Computed values

Q: What does ωB97X-D3(BJ) give for the protolytic elimination of HF from HfF₄ + N₂H₄ to form Hf(NH₂NH)F₃ in the gas phase?
A: The d(Hf-F) for the reacting bond of reactant 1 is 1.90 Å, the Mayer bond order of the reacting Hf-F bond in the first reactant is 0.98, the Hf partial charge in the first reactant (Hirshfeld scheme) is 1.07 e, the H–N interatomic distance for the bond undergoing reaction in the second reactant is 1.02 Å and the Mayer bond order of the second reactant's reacting hydrogen–nitrogen bond is 0.99.